formula  symmetry  theory  result
calcioaravaipaite (Ca2PbAlF9)  -  r2SCAN+rVV10  rms displacement along one axis at 0 K (Ca) 0.046 Å; rms displacement along one axis at 0 K (Pb) 0.037 Å; rms displacement along one axis at 0 K (Al) 0.045 Å; rms displacement along one axis at 0 K (F) 0.063 Å
monoclinic Bi3O4Cl  C2/c  r2SCAN  rms displacement along one axis at 0 K (Bi) 0.033 Å; rms displacement along one axis at 0 K (O) 0.064 Å; rms displacement along one axis at 0 K (Cl) 0.072 Å